Sn2CdGeO4 in Cm, #8 | HSE06@PBE | calculated energy gap 1.25 eV